Simulation summary

1. α-cristobalite SiO2(101) with 4.9 Si-CH3 per nm², O atom (in C5H8O2; bonded to H and C; donating an H bond to O) of reacted acetylacetone (enol) (turned into C6H11O2 (with CH3 from the slab, on Si)), coverage 0.61 per nm²: r2SCAN ΔSCF on r2SCAN+rVV10 geometries (remark: its lab check passed, but had no case like this; other products may be lower) core-level O 1s binding energy (from the vacuum level of the adsorbate-free surface, calibrated to one measured line) 537.76 eV, core-level O 1s binding-energy shift (relative to the substrate's own line) 0.94 eV, initial-state part of the O 1s shift (relative to the substrate's own line) 0.74 eV, final-state (screening) part of the O 1s shift (relative to the substrate's own line) 0.20 eV
2. a-HfO2 functionalized with OH at 6.7 groups/nm², surface O atom (bonded to 2 Hf, and to B of the adsorbate; 1.8 Å below the adsorbate-free surface's top heavy atom) beside intact adsorbed BF3, adsorbate coverage of 0.84 per nm²: HSE06 ΔSCF on r2SCAN+rVV10 geometries (remark: its lab check passed, but had no case like this; one small patch, and a learned potential made the glass; a bond of the surface opens) core-level O 1s binding energy (from the vacuum level of the adsorbate-free surface, calibrated to one measured line) 535.66 eV, core-level O 1s binding-energy shift (relative to the substrate's own line) 1.31 eV
3. a-Al2O3 functionalized with OH at 7.2 groups/nm², surface O atom (bonded to H and Al, and to B of the adsorbate; 0.1 Å below the adsorbate-free surface's top heavy atom) beside intact adsorbed BCl3, adsorbate coverage of 0.90 per nm²: r2SCAN ΔSCF on r2SCAN+rVV10 geometries (remark: its lab check passed, but had no case like this; one small patch, and a learned potential made the glass; the surface is metastable, as it has a lower form; a bond of the surface opens) core-level O 1s binding energy (from the vacuum level of the adsorbate-free surface, calibrated to one measured line) 538.84 eV, core-level O 1s binding-energy shift (relative to the substrate's own line) 2.81 eV, initial-state part of the O 1s shift (relative to the substrate's own line) 1.95 eV, final-state (screening) part of the O 1s shift (relative to the substrate's own line) 0.86 eV